Calculated properties

We ran DFT (PBEsol) on Ca-substituted perovskite SrTiO3 (3 Ca on Sr sites per 8 formula units) (one quasi-random realization, no residual stress) (remark: not checked against measurements; the perovskite cell's tilts and polarity may come from its cation order) and found that its energy relative to 0.625 perovskite SrTiO3 + 0.375 perovskite CaTiO3 is 60.6 meV per formula unit.